Calculated properties

aqueous reduction [Te(OH)₆] + 2 e⁻ → [TeO₃]²⁻ + 3 H₂O; r²SCAN-D4/SMD//B3LYP-D4 with 12 explicit outer waters (remark: the method's mean absolute error on like measurements is 0.30 V); standard reduction potential vs. SHE 0.45 V
the aqueous half-reaction [WOF2(OH)2]⁻ + H2O + H⁺ + e⁻ ⇌ [WF2(OH)3(H2O)]⁻; ωB97M-V/SMD//B3LYP-D4 with 12 explicit outer waters (remark: the method's mean absolute error on like measurements is 0.19 V); standard reduction potential vs. SHE -0.79 V
cathodic half-reaction [WOF₅(OH)]²⁻ + e⁻ → [WOF₅(OH)]³⁻ in aqueous medium; LC-ωPBE-D3(BJ)/SMD//B3LYP-D4 with no outer waters and a literature proton hydration energy (remark: the same calculation in ωB97M-V/SMD missed its lab check; the method's mean absolute error on like measurements is 0.44 V); standard reduction potential vs. SHE -1.91 V
aqueous half-reaction [TeOF4(OH)]⁻ + 2 H⁺ + 2 e⁻ ⇌ [TeF4(OH)]⁻ + H2O; ωB97M-V/C-PCM//B3LYP-D4 with no outer waters (remark: the same calculation in ωB97M-V/SMD missed its lab check); standard reduction potential vs. SHE 1.26 V